Relaxed structures from a DFT study of Mo on Zn's site in ZnO (P63mc)

They can include metastable forms and reference structures, such as a clean host or a free molecule. Learned potentials proposed many of the starting structures, and made any amorphous part.

A periodic cell (MoO70Zn69, charge +3, net moment 1 μB), relaxed in HSE06:
140
Lattice="0 11.2078 -5.2115 8.0885 -8.4059 -5.2115 -8.0885 -8.4059 -5.2115" pbc="T T T"
O 0.019 -3.745 -13.703
O 0.006 -9.34 -13.647
Zn 0.016 -7.471 -13.024
Zn -1.599 -4.668 -13.035
Zn 1.618 -4.668 -13.017
Zn -3.223 -1.894 -13.028
Zn -0.003 -1.884 -13.029
Zn 3.238 -1.884 -13.029
O 0.007 -7.48 -11.051
O 3.228 -7.48 -11.051
O -1.623 -4.672 -11.06
O 1.618 -4.673 -11.056
O -3.248 -1.864 -11.055
O -1.637 0.933 -11.054
O 4.873 0.933 -11.054
O 0.016 -13.071 -11.022
O -1.604 -10.277 -11.044
O 1.617 -10.282 -11.035
O -3.238 -7.48 -11.04
O -0.013 -1.884 -11.047
O 3.248 -1.884 -11.047
O -4.852 0.937 -11.036
O 1.618 0.933 -10.938
Zn 1.618 -0.997 -10.46
Zn -0.052 1.9 -10.46
Zn 3.287 1.901 -10.46
Zn -0.02 -14.93 -10.443
Zn -1.621 -12.136 -10.404
Zn 1.618 -12.117 -10.354
Zn 0.012 -9.338 -10.403
Zn -1.593 -6.533 -10.443
Zn 1.617 -6.538 -10.424
Zn -0.002 -3.755 -10.425
Zn 3.237 -3.755 -10.425
Zn -3.22 -3.723 -10.432
Zn -4.857 -0.951 -10.399
Zn -1.626 -0.939 -10.434
Zn 4.861 -0.939 -10.434
Zn -6.471 1.832 -10.429
Zn -3.232 1.863 -10.385
Zn 6.467 1.864 -10.385
O -1.624 -6.533 -8.461
O 4.859 -6.533 -8.461
O -3.24 -3.739 -8.45
O 6.474 -3.739 -8.45
O -1.629 -0.933 -8.451
O 4.864 -0.933 -8.451
O -6.471 1.889 -8.487
O -4.873 4.661 -8.491
O 1.617 4.663 -8.45
O -1.621 -12.147 -8.434
O 1.618 -12.13 -8.388
O -3.243 -9.336 -8.448
O 0.01 -9.337 -8.416
O 3.225 -9.337 -8.417
O 1.617 -6.529 -8.45
O -6.471 -3.738 -8.443
O -0.005 -3.748 -8.448
O 3.24 -3.748 -8.448
O 1.617 -0.958 -8.401
O -4.859 -0.934 -8.435
O -3.248 1.866 -8.426
O -0.024 1.876 -8.425
O 3.259 1.876 -8.425
O 6.483 1.866 -8.427
O -1.629 4.659 -8.445
O 4.864 4.659 -8.444
O -4.905 -6.549 -8.327
Zn 1.618 0.938 -8.3
Zn -0.043 -1.896 -7.853
Zn 3.278 -1.896 -7.853
Zn -1.59 -10.288 -7.82
Zn 1.618 -10.266 -7.755
Zn 4.825 -10.289 -7.82
Zn -3.118 -7.519 -7.767
Zn 0.013 -7.458 -7.827
Zn 3.221 -7.458 -7.827
Zn -1.618 -4.669 -7.819
Zn 1.618 -4.669 -7.824
Zn 4.853 -4.669 -7.818
Zn -3.242 -1.859 -7.811
Zn 6.477 -1.859 -7.811
Zn -6.471 -1.846 -7.792
Zn -4.87 0.934 -7.813
Zn -1.648 0.92 -7.822
Zn 4.883 0.92 -7.822
Zn -3.255 3.738 -7.823
Zn -0.005 3.762 -7.827
Zn 3.24 3.762 -7.826
Zn -1.631 6.512 -7.816
Zn 1.618 6.523 -7.819
Zn -4.695 -10.398 -7.747
Zn -4.845 -4.537 -7.747
O -6.471 -7.457 -6.143
O -3.244 -7.481 -5.832
O -0.01 -7.455 -5.845
O 3.245 -7.455 -5.845
O 6.479 -7.481 -5.832
O -4.87 -4.665 -5.811
O -1.634 -4.669 -5.844
O 1.617 -4.663 -5.844
O 4.869 -4.669 -5.844
O -3.249 -1.871 -5.833
O -0.016 -1.868 -5.845
O 3.251 -1.867 -5.845
O -1.615 0.926 -5.828
O -3.23 3.734 -5.849
O 0.008 3.739 -5.831
O 3.226 3.739 -5.831
O -1.605 6.542 -5.844
O 1.617 6.546 -5.846
O -0.001 9.344 -5.825
Zn 1.617 -0.99 -5.473
Zn -0.073 1.912 -5.297
Zn 3.308 1.913 -5.294
Zn -4.834 -6.525 -5.232
Zn -1.619 -6.525 -5.203
Zn 1.617 -6.533 -5.222
Zn 4.854 -6.525 -5.202
Zn -0.008 -3.761 -5.232
Zn 3.242 -3.761 -5.231
Zn -3.233 -3.731 -5.193
Zn -4.866 -0.932 -5.192
Zn -1.645 -0.946 -5.22
Zn 4.88 -0.946 -5.219
Zn -3.261 1.873 -5.232
Zn -1.634 4.683 -5.22
Zn 1.617 4.695 -5.21
Zn 0.003 7.456 -5.187
O 1.617 0.911 -5.046
O 0 -3.757 -3.251
O 3.235 -3.756 -3.25
O -3.233 -3.741 -3.223
O -1.61 -0.93 -3.236
O 0.052 1.858 -3.113
O 1.619 -0.915 -3.041
Mo 1.616 0.861 -2.893
Zn -1.737 0.887 -2.556
Zn -0.158 -1.992 -2.536
Zn -0.008 3.871 -2.535

A periodic cell (MoO70Zn69, charge +4), relaxed in HSE06:
140
Lattice="0 11.2078 -5.2115 8.0885 -8.4059 -5.2115 -8.0885 -8.4059 -5.2115" pbc="T T T"
O 0.004 -3.731 -13.659
O 0.095 -9.393 -13.5
Zn -0.015 -7.268 -12.959
Zn -1.616 -4.65 -13.029
Zn 1.618 -4.627 -13.011
Zn -3.195 -1.885 -13.046
Zn 0.007 -1.874 -13.003
Zn 3.228 -1.874 -13.003
O 1.619 -10.277 -11.416
O -0.004 -13.073 -11.056
O -3.215 -7.47 -11.056
O -1.599 -4.668 -11.052
O -4.863 0.943 -11.053
O -1.621 0.929 -11.052
O 1.618 0.93 -11.053
O 4.856 0.929 -11.052
O -1.61 -10.286 -11.05
O 0.02 -7.464 -11.038
O 3.215 -7.464 -11.038
O 1.618 -4.682 -11.045
O -3.236 -1.877 -11.045
O 0.006 -1.878 -11.041
O 3.23 -1.878 -11.041
Zn -4.818 -0.909 -10.658
Zn -0.008 -14.974 -10.41
Zn 1.618 -12.31 -10.371
Zn -1.622 -12.154 -10.381
Zn -0.137 -9.257 -10.372
Zn -1.632 -6.514 -10.406
Zn -3.208 -3.749 -10.441
Zn 0.016 -3.736 -10.398
Zn 3.219 -3.736 -10.398
Zn -1.595 -0.93 -10.438
Zn 1.618 -0.933 -10.42
Zn 4.83 -0.93 -10.439
Zn 0.001 1.848 -10.418
Zn 3.235 1.848 -10.418
Zn -6.471 1.9 -10.44
Zn -3.217 1.878 -10.439
Zn 6.452 1.879 -10.439
Zn 1.618 -6.503 -10.344
O 1.618 -12.129 -8.466
O -3.216 -9.348 -8.452
O 0.018 -9.347 -8.467
O 3.218 -9.347 -8.466
O -4.854 -6.553 -8.469
O -3.234 -3.741 -8.455
O 6.47 -3.741 -8.455
O -1.617 -0.926 -8.458
O 4.853 -0.926 -8.458
O -6.471 1.871 -8.456
O -3.231 1.871 -8.458
O 6.467 1.87 -8.458
O -1.626 4.672 -8.453
O 4.861 4.672 -8.453
O -1.598 -12.141 -8.429
O -1.612 -6.549 -8.441
O 1.618 -6.526 -8.387
O 4.848 -6.549 -8.441
O 0.013 -3.737 -8.413
O 3.222 -3.737 -8.413
O 1.618 -0.922 -8.448
O -0.004 1.86 -8.444
O 3.24 1.86 -8.444
O 1.618 4.648 -8.396
O -4.857 4.674 -8.447
O -6.471 -3.631 -8.294
O -4.947 -0.987 -8.291
Mo -6.47 -1.87 -8.006
Zn -1.608 -10.279 -7.804
Zn 1.618 -10.278 -7.795
Zn 4.844 -10.279 -7.804
Zn -4.848 -10.229 -7.844
Zn -3.221 -7.493 -7.824
Zn 0.001 -7.477 -7.794
Zn 3.235 -7.477 -7.794
Zn -4.692 -4.792 -7.766
Zn -1.58 -4.696 -7.817
Zn 4.815 -4.696 -7.817
Zn -3.055 -1.954 -7.76
Zn 6.29 -1.955 -7.76
Zn 0.025 -1.857 -7.828
Zn 3.21 -1.857 -7.828
Zn -1.612 0.939 -7.818
Zn 1.618 0.939 -7.825
Zn 4.847 0.939 -7.818
Zn -0.039 3.71 -7.847
Zn 3.275 3.71 -7.847
Zn -3.237 3.756 -7.818
Zn -1.658 6.52 -7.835
Zn 1.618 -4.662 -7.742
Zn -4.838 1.138 -7.748
O -6.471 -7.456 -5.853
O -3.242 -7.472 -5.853
O 6.477 -7.471 -5.853
O -0.011 -7.488 -5.826
O 3.246 -7.488 -5.826
O -4.849 -4.668 -5.844
O -1.638 -4.67 -5.841
O 4.874 -4.67 -5.841
O -3.243 -1.88 -5.838
O -0.008 -1.858 -5.846
O 3.243 -1.858 -5.846
O -1.638 0.936 -5.845
O 1.618 0.94 -5.846
O -3.254 3.738 -5.841
O -0.013 3.742 -5.84
O 3.249 3.742 -5.84
O -1.616 6.529 -5.834
O 0.009 9.349 -5.841
O 1.618 -4.672 -5.713
Zn 1.618 4.629 -5.462
Zn -0.035 7.496 -5.448
Zn -4.845 -6.569 -5.199
Zn 1.618 -6.605 -5.234
Zn -1.624 -6.546 -5.222
Zn 4.86 -6.545 -5.222
Zn -3.231 -3.749 -5.17
Zn -0.053 -3.706 -5.242
Zn 3.288 -3.706 -5.241
Zn -4.716 -0.851 -5.16
Zn -1.598 -0.916 -5.205
Zn 1.618 -0.927 -5.232
Zn 4.834 -0.916 -5.205
Zn -0.004 1.847 -5.241
Zn 3.24 1.847 -5.241
Zn -3.222 1.892 -5.195
Zn -1.645 4.657 -5.23
O 1.618 6.537 -5.063
O 0 1.853 -3.258
O -3.255 -3.735 -3.218
O -0.025 -3.723 -3.195
O 3.261 -3.723 -3.195
O -1.637 -0.942 -3.24
O 1.618 -0.931 -3.248
Zn 1.618 -4.667 -3.102
Zn -0.005 -1.824 -2.633
Zn -1.632 0.912 -2.613
Zn 1.618 0.927 -2.616
Zn -0.161 3.614 -2.555

A periodic cell (MoO70Zn69, charge +3, net moment 1 μB), relaxed in HSE06:
140
Lattice="0 11.2078 -5.2115 8.0885 -8.4059 -5.2115 -8.0885 -8.4059 -5.2115" pbc="T T T"
O 0.007 -3.734 -13.649
O 0.052 -9.348 -13.538
Zn -0.008 -7.335 -12.96
Zn -1.611 -4.659 -13.025
Zn 1.618 -4.646 -13.006
Zn -3.205 -1.88 -13.035
Zn 0.017 -1.866 -13.026
Zn 3.219 -1.866 -13.026
O 1.618 -10.258 -11.357
O -3.219 -7.469 -11.057
O 0.008 -1.874 -11.053
O 3.229 -1.874 -11.053
O -1.623 0.933 -11.062
O 1.618 0.932 -11.058
O 4.859 0.934 -11.062
O 0 -13.071 -11.039
O -1.609 -10.281 -11.046
O 0.017 -7.465 -11.024
O 3.219 -7.465 -11.025
O -1.604 -4.672 -11.046
O 1.618 -4.677 -11.037
O -3.238 -1.875 -11.042
O -4.862 0.938 -11.045
Zn -4.78 -0.888 -10.507
Zn 0.004 -14.959 -10.401
Zn 1.618 -12.177 -10.431
Zn -1.621 -12.145 -10.387
Zn -0.019 -9.325 -10.445
Zn -1.62 -6.531 -10.406
Zn 1.618 -6.512 -10.356
Zn -3.208 -3.746 -10.433
Zn 0.013 -3.733 -10.405
Zn 3.224 -3.733 -10.405
Zn -1.592 -0.928 -10.445
Zn 1.618 -0.933 -10.426
Zn 4.828 -0.928 -10.445
Zn -6.47 1.895 -10.424
Zn -3.22 1.882 -10.434
Zn -0.002 1.85 -10.427
Zn 3.238 1.851 -10.427
Zn 6.455 1.883 -10.433
O 1.618 -12.12 -8.489
O 0.02 -9.348 -8.493
O 3.216 -9.347 -8.493
O -4.853 -6.557 -8.464
O 6.479 -3.73 -8.45
O -1.624 -0.928 -8.463
O 1.618 -0.924 -8.452
O 4.859 -0.928 -8.463
O -3.239 1.866 -8.453
O -0.005 1.857 -8.45
O 3.241 1.858 -8.45
O 6.475 1.867 -8.452
O -1.629 4.672 -8.453
O 4.865 4.672 -8.453
O -1.605 -12.142 -8.429
O -3.224 -9.35 -8.446
O -1.62 -6.542 -8.436
O 1.618 -6.524 -8.39
O 4.856 -6.542 -8.437
O -3.242 -3.731 -8.45
O 0.011 -3.731 -8.418
O 3.226 -3.731 -8.419
O -6.47 1.868 -8.445
O 1.618 4.647 -8.403
O -4.859 4.671 -8.437
O -6.469 -3.716 -8.254
O -4.904 -0.943 -8.33
Mo -6.472 -1.939 -8.106
Zn -0.043 3.709 -7.855
Zn 3.279 3.709 -7.855
Zn -1.598 -10.271 -7.825
Zn 1.618 -10.271 -7.808
Zn 4.835 -10.27 -7.825
Zn -4.848 -10.247 -7.828
Zn -3.222 -7.496 -7.818
Zn -0.002 -7.487 -7.82
Zn 3.239 -7.487 -7.82
Zn -1.59 -4.683 -7.822
Zn 1.618 -4.661 -7.757
Zn 4.826 -4.683 -7.822
Zn -3.117 -1.913 -7.77
Zn 0.014 -1.853 -7.829
Zn 3.222 -1.852 -7.829
Zn 6.352 -1.914 -7.769
Zn -1.618 0.936 -7.821
Zn 1.618 0.936 -7.826
Zn 4.854 0.936 -7.82
Zn -3.242 3.746 -7.814
Zn -1.647 6.525 -7.824
Zn -4.694 -4.793 -7.749
Zn -4.844 1.069 -7.749
O -6.471 -7.462 -5.848
O -3.248 -7.466 -5.845
O -0.012 -7.486 -5.838
O 3.249 -7.486 -5.838
O 6.484 -7.466 -5.846
O -4.852 -4.665 -5.826
O -1.637 -4.669 -5.844
O 4.874 -4.669 -5.845
O -3.243 -1.876 -5.834
O -0.009 -1.85 -5.847
O 3.245 -1.849 -5.847
O -1.633 0.936 -5.846
O 1.618 0.942 -5.846
O -3.249 3.734 -5.835
O -0.016 3.738 -5.847
O 3.252 3.738 -5.847
O -1.615 6.531 -5.83
O 0.009 9.344 -5.833
O 1.618 -4.669 -5.729
Zn 1.618 4.615 -5.475
Zn 1.618 -6.6 -5.251
Zn -0.051 -3.702 -5.251
Zn 3.288 -3.702 -5.251
Zn -0.072 7.518 -5.3
Zn -4.856 -6.553 -5.189
Zn -1.626 -6.542 -5.225
Zn 4.862 -6.541 -5.225
Zn -3.231 -3.739 -5.175
Zn -4.834 -0.919 -5.234
Zn -1.618 -0.919 -5.205
Zn 1.618 -0.928 -5.225
Zn 4.854 -0.919 -5.204
Zn -0.007 1.844 -5.234
Zn 3.243 1.844 -5.233
Zn -3.232 1.875 -5.195
Zn -1.645 4.66 -5.222
O 1.617 6.516 -5.049
O 0.001 1.849 -3.253
O -3.247 -3.736 -3.217
O -0.024 -3.726 -3.216
O 3.26 -3.726 -3.216
O -1.628 -0.944 -3.235
O 1.618 -0.94 -3.241
Zn 1.618 -4.664 -3.09
Zn -0.004 -1.84 -2.617
Zn -1.63 0.91 -2.607
Zn 1.618 0.92 -2.61
Zn -0.157 3.613 -2.538

A periodic cell (MoO70Zn69, charge +2, net moment 2 μB), relaxed in HSE06:
140
Lattice="0 11.2078 -5.2115 8.0885 -8.4059 -5.2115 -8.0885 -8.4059 -5.2115" pbc="T T T"
O 0.017 -3.746 -13.702
O 0.004 -9.346 -13.647
Zn 0.02 -7.472 -13.035
Zn -1.598 -4.668 -13.04
Zn 1.618 -4.674 -13.026
Zn -3.228 -1.88 -13.025
Zn -0.002 -1.887 -13.039
Zn 3.238 -1.887 -13.039
O 0.01 -7.482 -11.057
O 3.226 -7.482 -11.057
O -1.618 -4.673 -11.061
O 1.618 -4.676 -11.058
O -3.242 -1.862 -11.051
O -0.008 -1.883 -11.055
O 3.245 -1.883 -11.055
O 0.011 -13.074 -11.027
O -1.609 -10.279 -11.043
O 1.618 -10.283 -11.038
O -3.225 -7.483 -11.045
O -4.852 0.931 -11.037
O -1.628 0.932 -11.048
O 1.618 0.934 -10.968
O 4.864 0.933 -11.048
Zn 0.014 -14.953 -10.46
Zn 1.618 -0.984 -10.461
Zn -6.47 1.878 -10.459
Zn -1.619 -12.142 -10.408
Zn 1.618 -12.128 -10.374
Zn 0.008 -9.342 -10.409
Zn -1.59 -6.536 -10.44
Zn 1.618 -6.541 -10.425
Zn 0.001 -3.75 -10.426
Zn 3.235 -3.75 -10.426
Zn -3.216 -3.722 -10.431
Zn -4.857 -0.944 -10.405
Zn -1.619 -0.94 -10.431
Zn 4.855 -0.94 -10.431
Zn -3.237 1.859 -10.398
Zn -0.037 1.891 -10.448
Zn 3.273 1.891 -10.448
Zn 6.473 1.86 -10.398
O -1.612 -6.535 -8.457
O 4.848 -6.536 -8.457
O -3.228 -3.732 -8.45
O 6.464 -3.733 -8.45
O -6.47 1.882 -8.49
O -4.87 4.66 -8.49
O -1.619 -12.146 -8.436
O 1.618 -12.134 -8.404
O -3.245 -9.34 -8.441
O 0.006 -9.341 -8.423
O 3.23 -9.341 -8.423
O -4.828 -6.524 -8.368
O 1.618 -6.534 -8.448
O -6.471 -3.749 -8.439
O 0 -3.743 -8.449
O 3.236 -3.743 -8.449
O 1.618 -0.955 -8.426
O -4.857 -0.94 -8.435
O -1.618 -0.935 -8.448
O 4.854 -0.935 -8.448
O -3.245 1.865 -8.432
O -0.015 1.873 -8.418
O 3.251 1.873 -8.417
O 6.481 1.865 -8.432
O -1.627 4.665 -8.441
O 1.618 4.664 -8.448
O 4.863 4.665 -8.44
Zn 1.618 0.93 -8.197
Zn -4.773 -10.351 -7.769
Zn -1.604 -10.286 -7.817
Zn 1.618 -10.271 -7.772
Zn 4.84 -10.286 -7.817
Zn -3.132 -7.51 -7.77
Zn 0.014 -7.466 -7.82
Zn 3.222 -7.466 -7.82
Zn -1.612 -4.67 -7.819
Zn 1.618 -4.671 -7.822
Zn 4.848 -4.67 -7.819
Zn -4.833 -4.564 -7.761
Zn -6.471 -1.858 -7.799
Zn -3.235 -1.858 -7.811
Zn -0.024 -1.889 -7.83
Zn 3.26 -1.889 -7.83
Zn 6.471 -1.858 -7.811
Zn -4.872 0.933 -7.824
Zn -1.647 0.92 -7.82
Zn 4.883 0.92 -7.82
Zn -3.255 3.738 -7.829
Zn -0.005 3.763 -7.822
Zn 3.241 3.763 -7.822
Zn -1.625 6.526 -7.813
Zn 1.618 6.528 -7.816
O -6.47 -7.476 -6.073
O -3.238 -7.482 -5.825
O -0.007 -7.461 -5.838
O 3.243 -7.461 -5.838
O 6.474 -7.482 -5.825
O -4.863 -4.668 -5.816
O -1.63 -4.674 -5.844
O 1.618 -4.668 -5.842
O 4.866 -4.674 -5.844
O -3.243 -1.873 -5.832
O -0.012 -1.877 -5.841
O 3.248 -1.877 -5.84
O -1.627 0.923 -5.834
O -3.235 3.733 -5.849
O 0.001 3.747 -5.835
O 3.235 3.748 -5.836
O -1.611 6.544 -5.839
O 1.618 6.539 -5.841
O -0.001 9.337 -5.826
Zn 1.618 -1.03 -5.283
Zn -0.08 1.913 -5.277
Zn 3.317 1.913 -5.278
Zn -4.866 -6.547 -5.248
Zn -1.623 -6.53 -5.201
Zn 1.618 -6.535 -5.218
Zn 4.858 -6.53 -5.2
Zn -0.008 -3.761 -5.223
Zn 3.244 -3.761 -5.223
Zn -3.233 -3.736 -5.196
Zn -4.861 -0.936 -5.198
Zn -1.634 -0.947 -5.212
Zn 4.87 -0.947 -5.212
Zn -3.263 1.87 -5.228
Zn -1.637 4.684 -5.219
Zn 1.618 4.685 -5.208
Zn 0.004 7.463 -5.194
O 1.618 0.931 -5.132
O 0.001 -3.751 -3.243
O 3.235 -3.751 -3.243
O -3.233 -3.741 -3.225
O 1.618 -0.968 -3.161
O -1.608 -0.934 -3.23
O -0.024 1.882 -3.155
Mo 1.618 0.93 -2.945
Zn -0.08 -1.945 -2.558
Zn -1.72 0.896 -2.559
Zn -0.02 3.842 -2.549
